Computed values

[r²SCAN] cubic Cs3HTe (space group Pm-3m): r²SCAN bandgap excluding SOC = 2.81 eV
[r²SCAN] tetragonal Li3RuH7 (space group P42/mnm): r²SCAN bandgap excluding SOC = 2.75 eV
[r²SCAN] orthorhombic ZnIBr (space group Ima2): r²SCAN bandgap excluding SOC = 3.79 eV
[r²SCAN] K3VS4 (space group Pnma): r²SCAN bandgap excluding SOC = 1.85 eV